r2SCAN gives iodine substituting for sulfur (site 2 of 2) in 4H-ZnS (1 in 16) (remark: doubtful: the cell, or its vacuum, may be too small for this result) a substitution energy E_sub of 3.01 eV.

rev-vdW-DF2 predicts that Ta₆Te₃S [Amm2] has an average DOS within approximately ±0.4 eV of the Fermi level of 0.588 states/eV per atom and a Ta₃Te₂–Ta₃S₂ mixing energy (I4/mmm endmembers as reference) of 7.983 meV atom⁻¹.

PBEsol predicts that Co₅PtNi₂ intermetallic [Cm] has an average DOS within approximately ±0.4 eV of the Fermi level of 1.129 states/eV per atom, a spin polarization P close to the Fermi level of -61.27 % and a maximum local spin moment of 1.763 μB.

PET-OMat-S (machine-learned potential) gives Pu4Sb3P [Pm-3m] an aggregate shear-wave velocity VS of 1.830 km s⁻¹ and a Debye temperature from elastic constants of 197.4 K.